Simulation summary

The reaction P-O + HF → P-F + H-O of one molecule with one P-O bond in P-doped silica glass (PSG, atomic P/Si = 1/8, Si32P4O74 supercell) (post-reaction structure for one representative 1.57 Å bond, target P linked to 4 O, leaving-group O linked to 1 P and 1 Si at 132° to that bond) was studied in r2SCAN+rVV10 (remark: the glass is a bond-switching model), where its QTAIM charge of the attacked P center equals 3.79 e, its net Bader charge on the departing O equals -1.46 e, its Bader charge of the molecule-derived F equals -0.82 e and its Bader charge q(H) of the transferred atom equals 0.66 e.

The reaction P-O + H2O → P-OH + H-O of one molecule with one P-O bond in BPSG (Si28B6P4O75 model, Si:B:P = 14:3:2) (at one 1.57 Å bond picked for a low transition state, with the attacked P bonded to 4 O, and the leaving O to 1 P and 1 Si at an angle of 128° to the bond, before the molecule comes) was studied in r2SCAN+rVV10 (remark: the glass is a bond-switching model), where its QTAIM charge of the attacked P center equals 3.76 e and its net Bader charge on the departing O equals -1.60 e.